When PbZrO3 (space group Imma) is calculated with LDA, the calculated direct band gap is 2.163 eV. We ran r2SCAN on Zr3N2 (space group R-3m, rhombohedral) and found that its volume per atom is 14.6 Å³ per atom. We ran PBEsol on TaNb3W2C3 (space group P3m1, trigonal) and found that its elastic constant C33 is 496.9 GPa, its elastic constant C44 is 124.3 GPa, its isotropic Poisson ratio (VRH) is 0.273, its isotropic aggregate VP is 6.215 km/s, its transverse sound velocity vt of the polycrystalline aggregate is 3.475 km/s and its ΘD (elastic) is 486.9 K. When Al2PSb (space group R3m) (-1.5% biaxial strain in the (10-10) plane) is calculated with r2SCAN, the frequency of the lowest Γ-point optical mode (negative values denote imaginary frequencies) is 76.79 cm-1, the isotropic average of the lattice thermal conductivity tensor at room temperature is 39.63 W/(m·K), the lattice thermal conductivity perpendicular to the c axis at room temperature is 43.33 W/(m·K), the c-axis lattice thermal conductivity at room temperature is 32.22 W/(m·K) and the mean κ_lat of the monoisotopic crystal at room temperature is 40.59 W/(m·K). We ran r2SCAN on NaAlAsH (space group P6_3mc, hexagonal) (at 6 GPa) and found that its length of lattice vector a is 3.890 Å, its unit cell dimension c is 9.969 Å, its ρ is 3.200 g cm⁻³, its nearest-neighbor distance averaged over all atoms is 1.998 Å, its shortest Al–X distance (X in the first shell) is 1.629 Å and its longest Al bond length in the first coordination shell is 1.629 Å. We ran PET-MAD-S 1.6 (machine-learned potential) on Na2YBiTeSe3 (space group Pm, monoclinic) and found that its compression modulus is 34 GPa. When ZrSn2Se4Te2 (space group P3m1) (+1.5% biaxial strain in the (0001) plane) is calculated with r2SCAN+D3(BJ), the calculated band gap Eg is 0.00 eV. We ran r2SCAN on Ti4Al3 (space group I4/mmm, tetragonal) and found that its density of states N(E) averaged over approximately EF ± 0.2 eV is 1.009 states/eV per atom.